1. zinc-blende CdS (F-43m), Sb substituting for Cd, 1 in 16: HSE06 calculated max. energy gap near E_F 1.662 eV, calculated energy gap between occupied and unoccupied states 0.000 eV; vs experiment: undoped CdS (sphalerite, F-43m): band gap = 2.42 eV (298 K)
2. Zn3Mo2O9 (P21/m), In substituting for Mo (site 2 of 2), 1 in 4: r2SCAN total magnetization of the cell 3 μB, maximum atom-resolved spin moment 0.829 μB
3. Ge3As2P (#12), free-standing 2D crystal, 1 monolayer: vdW-DF2 E_vac − E_CBM 4.12 eV
4. Ti5Au2Al(1 0 0) surface (#139), 6.0-Å-thick slab: HSEsol calculated band gap 0.00 eV